Calculations on triclinic C12H4At4Se2S4 in P-1, #2 with rVV10 (remark: doubtful: the cell isn't fully relaxed) yield a density of states within about 0.4 eV of the Fermi level of 0.242 states/eV per atom.
With MACE-MPA-0 (machine-learned potential), we obtain for Sc5Ag4Li in P4/mmm a shear modulus (Hill average) of 29.96 GPa, a Young's modulus (Hill average) of 76.76 GPa, an elastic constant C11 of 87.56 GPa, an elastic constant C12 of 49.11 GPa, an elastic constant C13 of 44.43 GPa and an elastic constant C33 of 77.09 GPa.
With EAM (force field), we obtain for Ag2CuAl4 in R3m (remark: doubtful: it relaxed to a cell whose proportions differ from the given one's by over 8%) a bulk modulus of 106 GPa.
With WC, we obtain for tetragonal ordered Cs0.25K0.25Na0.5MgBi in I4mm, #107 (remark: doubtful: it includes the strain energy of another functional's geometry) a formation energy of -0.48 eV per atom.
Calculations on rhombohedral WNb2HfC3 in R3m, #160 (P = 6 GPa) with SOGGA11 yield a calculated band gap of 0.00 eV.
With GFN1-xTB (tight binding), we obtain for trigonal AlIn5P4As2 in P3m1, #156 (under biaxial strain of +1% in the (11-20) plane) an energy relative to the unstrained cell of 1.611 meV/atom and a mean in-plane stress, positive in tension of 1.009 GPa.
With PBE+U, we obtain for monoclinic V3FeMnO10 in C2/m, #12 a net magnetic moment of 0.00 μB per atom.
With DFT-PBEsol, we obtain for Cu2SiSe4 in I-42m (+0.8% biaxial strain in the (110) plane) a volume of 21.3 Å³ per atom.
With DFT-PBEsol, we obtain for orthorhombic Ga4Pd in Ccce, #68 a density of 7.405 g/cm³, a mean distance to the nearest neighbour of 2.574 Å, a lattice constant a of 5.498 Å, a lattice constant b of 11.68 Å, a lattice constant c of 5.384 Å and a mean distance from the Ga site to its 2 nearest neighbours of 2.575 Å.
Calculations on NbV4Rh5 in P4/mmm with BEEF-vdW yield a formation energy of -0.36 eV per atom.
With LDA+SOC, we obtain for tetragonal Pd2PuSi2 in I4/mmm, #139 a density of states within about 0.4 eV of the Fermi level of 1.403 states/eV per atom, a largest spin moment on one atom of 4.431 μB and a largest orbital moment on one atom, in size of 2.763 μB.
With DFT-HSE06, we obtain for trigonal Al2In3BP6 in P3m1, #156 (P = 1.5 GPa) (remark: doubtful: the run may have ended in a false, metastable or unconverged electronic or spin state) a calculated band gap of 0.55 eV.
With PBEsol+DMFT, we obtain for YRh2GaGe in P4/nmm a calculated band gap of 0.00 eV.
Calculations on monoclinic TaBiBa2O6 (uniaxial [001] strain of +1.5%) with G0W0+BSE yield a reflectance at 589 nm of 16.89 % and a refractive index at 589 nm of 2.396.
With DFT-r2SCAN, we obtain for BeMg2Se2Te in P3m1 an elastic constant C13 of 32.02 GPa, an elastic constant C33 of 101.3 GPa, an elastic constant C44 of 17.26 GPa, a Poisson's ratio (Hill average) of 0.317, a longitudinal speed of sound in a polycrystal of 4.667 km/s and a transverse speed of sound in a polycrystal of 2.417 km/s.
With r²SCAN+rVV10, we obtain for C2H2N2Se in Pnma a hole mass (harmonic mean over directions) of 3.047 m_e.